formula; space group; system; method; remark; result
beta-Ga2O3; C2/m; Fe on Ga's site, octahedral Ga site, charge +1, 2 unpaired electrons; r2SCAN meta-GGA; -; "Fe–O distance (5th to 6th nearest O atoms) 1.99 Å; Fe–O stretching force constant for the 5th to 6th nearest O atoms 3.3 eV/Å²"
Si on Ga's site with added H near the interface of Si3N4 on the polar faces of GaN; -; depth 5.9 Å in the GaN, Ga-polar (0001) face against Si3N4, interface 1; r2SCAN meta-GGA; "one site in one model; the passivant doesn't stay bonded at the defect; not checked against measurements"; E_pass (vs. H2 molecules, E_F at GaN midgap, exothermic if negative) 1.25 eV